Calculated properties

Q: What does r²SCAN give for the (100) surface plane of Ir3In6Te [Fmm2]?
A: The adsorption energy of whole CO2 in r2SCAN is -0.34 eV.

Task: estimate the r²SCAN result for the (310) surface plane of Pd16B3 [C2/c].
Answer: adsorption energy of whole CO2 in r2SCAN -0.38 eV

Task: estimate the r²SCAN result for the (101) surface plane of Rh3In5GaTe [Fmm2].
Answer: adsorption energy of whole CO2 in r2SCAN -0.23 eV

Task: estimate the r²SCAN result for the (0001) surface plane of CaBi6S9 [P-31m].
Answer: adsorption energy of whole CO2 in r2SCAN -0.24 eV